Computed values

GGA-PBE gives a nanosheet of Zn2NI (remark: doubtful) an E_vac − E_CBM of 3.86 eV.
r²SCAN predicts that a nanosheet of GeTe has an E_vac − E_CBM of 3.29 eV.
GGA-PBEsol gives a nanosheet of WTe2 an E_vac − E_CBM of 3.55 eV.
SCAN gives a sheet of Mo2S3Se (+0.5% biaxial strain in its plane) (remark: doubtful) an E_vac − E_CBM of 4.58 eV.
GGA-PBEsol predicts that a nanosheet of ZnCl2 has an E_vac − E_CBM of 3.10 eV.
GGA-PBE predicts that a nanosheet of TiZrSn2S8 has an E_vac − E_CBM of 6.31 eV.
GGA-PBEsol gives a nanosheet of TiHf4Se10 an E_vac − E_CBM of 5.26 eV.
MS2 predicts that a nanosheet of GaTe has an E_vac − E_CBM of 3.74 eV.
HSE06@PBE predicts that a nanosheet of As2Se3 (at the lattice parameters of Sb2Se3) has an E_vac − E_CBM of 5.02 eV.
HSE06@PBE gives a nanosheet of Tl2O (biaxial in-plane strain ε = -3%) an E_vac − E_CBM of 4.09 eV.
PBE+D3 predicts that a nanosheet of Sb2S3 has an E_vac − E_CBM of 5.12 eV.
GGA-PBE gives a nanosheet of ScLiCl4 an E_vac − E_CBM of 4.76 eV.
GGA-PBE gives a nanosheet of Bi2Te2S (uniaxial Δa/a0 = +1.2%, with a the shortest lattice vector) an E_vac − E_CBM of 4.61 eV.
HSE03 predicts that a nanosheet of MoSe2 (uniaxially strained by +1% along a shortest lattice vector, transverse dimensions unchanged) has an E_vac − E_CBM of 3.97 eV.
HSE06@PBE predicts that a nanosheet of GaSe (biaxial in-plane strain ε = +0.8%) has an E_vac − E_CBM of 3.52 eV.
GGA-PBE predicts that a sheet of ScCl3 has an E_vac − E_CBM of 4.29 eV.
GGA-PBE predicts that a nanosheet of Sb2SSeTe (biaxial in-plane strain ε = +4.5%) (remark: doubtful) has an E_vac − E_CBM of 4.77 eV.
GGA-PBE gives a nanosheet of MgSnO2 (biaxial in-plane strain ε = -1%) an E_vac − E_CBM of 2.86 eV.
r2SCAN+SOC predicts that a sheet of MoTe2 has an E_vac − E_CBM of 3.70 eV.
HSE predicts that a nanosheet of SnGeSe2 (biaxial in-plane strain ε = +4%) (remark: doubtful) has an E_vac − E_CBM of 3.62 eV.
HSE gives a nanosheet of Sn2SSe an E_vac − E_CBM of 3.11 eV.
revPBE+D3(BJ) gives a sheet of La2O2Bi2Se3S (remark: doubtful) an E_vac − E_CBM of 4.35 eV.
r²SCAN gives a nanosheet of BN (biaxial in-plane strain ε = +2.4%) an E_vac − E_CBM of 0.90 eV.
rev-vdW-DF2 gives a nanosheet of Ge2SSe (uniaxially strained by +4% along a shortest lattice vector, transverse dimensions unchanged) an E_vac − E_CBM of 3.71 eV.
HSE06+D3(BJ) gives a nanosheet of GeSSe (biaxial in-plane strain ε = +2%) (remark: doubtful) an E_vac − E_CBM of 5.80 eV.
GGA-PBE predicts that a sheet of MnBiSbTe4 (+1.2% biaxial strain in its plane) has an E_vac − E_CBM of 4.21 eV.
DFT-LDA gives a sheet of ZnPb2O3 an E_vac − E_CBM of 2.16 eV.
GGA-PBEsol gives a nanosheet of WSSe (remark: doubtful) an E_vac − E_CBM of 3.97 eV.
HSE gives a nanosheet of GeSb2Te4 (biaxial in-plane strain ε = +2%) (remark: doubtful) an E_vac − E_CBM of 4.54 eV.
PBE0@PBE gives a nanosheet of GeBi2Te4 (uniaxially strained by +2% along a shortest lattice vector, transverse dimensions unchanged) (remark: doubtful) an E_vac − E_CBM of 4.03 eV.
DFT-LDA predicts that a nanosheet of ZrSSe (biaxial in-plane strain ε = +3%) (remark: doubtful) has an E_vac − E_CBM of 5.09 eV.
GGA-PBEsol gives a sheet of SnPt3S2Se6 (+0.8% uniaxial strain along a shortest lattice vector) an E_vac − E_CBM of 4.63 eV.